Calculated properties

Compound; Symmetry; Case; Method; Remark; log10 of the carbon solubility (atoms per host atom) at 100 °C; log10 of the carbon solubility (atoms per host atom) at 400 °C; log10 of the carbon solubility (atoms per host atom) at 800 °C
orthorhombic MoN (molybdenum nitride); Pnma, No. 62; interstitial C atom (C_i), C takes a site of N and pushes that atom out, under 1 bar each of CH4 and H2, if no compound forms; PBEsol on rescaled r²SCAN geometries; "not checked against measurements; the defect's cell may have distorted, which slightly raises its energy"; -54.5; -27.8; -15.2